| formula | space group | theory | remark | result |
|---|---|---|---|---|
| PtMnSeS3 | Pm | r2SCAN+rVV10 | not the ground state | modulus of rigidity (Hill average) 24.59 GPa; Hill-averaged Young's modulus 60.98 GPa; largest atomic spin magnetic moment 3.236 μB; enthalpy of mixing ΔH_mix from the P2/m end members MnPtSe4 and MnPtS4 4.221 meV/atom; Poisson's ratio (Hill) 0.240 |
| palladium aluminum silicide (PdAl4Si) | I41/amd | PET-MAD-S 1.6 (machine-learned potential) | - | modulus of rigidity (Hill average) 33.61 GPa; Hill-averaged Young's modulus 90.34 GPa; elastic stiffness coefficient c11 121.1 GPa; elastic stiffness coefficient c12 89.67 GPa; elastic stiffness coefficient c13 75.11 GPa; elastic stiffness coefficient c33 146.4 GPa |
| BaAg2Al | R-3m | MACE-MPA-0 (machine-learned potential) | - | modulus of rigidity (Hill average) 19.32 GPa; Hill-averaged Young's modulus 49.27 GPa; elastic stiffness coefficient c11 84.08 GPa; elastic stiffness coefficient c12 30.85 GPa; elastic stiffness coefficient c13 13.34 GPa; elastic stiffness coefficient c33 56.78 GPa |
| V3IrRh intermetallic | Cmmm | MACE-MPA-0 (machine-learned potential) | - | modulus of rigidity (Hill average) 66.47 GPa; Hill-averaged Young's modulus 179.2 GPa; highest Gamma-point phonon wavenumber of the calculated cell 266.1 1/cm; enthalpy of mixing ΔH_mix from the I4/mmm end members V3Rh2 and V3Ir2 -8.370 meV/atom; Poisson's ratio (Hill) 0.347; longitudinal sound velocity vl (polycrystalline) 5.104 km/s |